DFT results

V6Si5 [Ibam] by r2SCAN → D_calc 5.21 g/cm³, E_compound − E_competing phases 6 meV per atom, energy of cohesion 5.24 eV/atom, density of states at the Fermi energy 0.61 per eV per atom; vs measured: V6Si5 (Ti6Ge5 type, Immm): density 5.09 g/cm³
Ge5SeS4 [R3m] by r2SCAN → D_calc 4.28 g/cm³, E_compound − E_competing phases 119 meV per atom, energy of cohesion 3.54 eV/atom
Cr3Si-type Nb3Sb by r2SCAN → D_calc 9.03 g/cm³, E_compound − E_competing phases -140 meV per atom, energy of cohesion 5.82 eV/atom, density of states at the Fermi energy 0.33 per eV per atom; vs measured: density 8.83 g/cm³ (β-W)
X2-yttrium orthosilicate by r2SCAN → D_calc 4.43 g/cm³, E_compound − E_competing phases -36 meV per atom, energy of cohesion 7.04 eV/atom; vs measured: density 4.44 g/cm³ (monoclinic C2/c, single crystal)
Zn4GaAl7 [P3m1] by r2SCAN → D_calc 4.61 g/cm³, E_compound − E_competing phases 38 meV per atom, energy of cohesion 2.79 eV/atom, density of states at the Fermi energy 0.33 per eV per atom
Ag3Ga3W2O12 [Ia-3d] by r2SCAN+U → D_calc 7.26 g/cm³, E_compound − E_competing phases 97 meV per atom
Lu2MgTiO6 [P21/c] by r2SCAN → D_calc 7.87 g/cm³, E_compound − E_competing phases -4 meV per atom, energy of cohesion 6.77 eV/atom
Co3IrGa4 [Im-3m] by PBEsol → D_calc 11.04 g/cm³, E_compound − E_competing phases 42 meV per atom, density of states at the Fermi energy 0.45 per eV per atom
Sc3Re2Ge3 [P63/mcm] by r2SCAN → D_calc 8.87 g/cm³, E_compound − E_competing phases 116 meV per atom, energy of cohesion 5.41 eV/atom, density of states at the Fermi energy 0.59 per eV per atom
ScHf3N [Pmn21] by r2SCAN → D_calc 10.57 g/cm³, E_compound − E_competing phases 73 meV per atom, energy of cohesion 6.39 eV/atom, density of states at the Fermi energy 0.68 per eV per atom
RuBeSi [I4mm] by r2SCAN → D_calc 6.88 g/cm³, E_compound − E_competing phases 55 meV per atom, energy of cohesion 5.51 eV/atom
zinc-blende ZnTe by r2SCAN+rVV10 → D_calc 5.70 g/cm³, E_compound − E_competing phases -363 meV per atom, energy of cohesion 2.63 eV/atom; vs measured: density 5.636 g/cm³ (zincblende), cohesive energy 2.4 eV per atom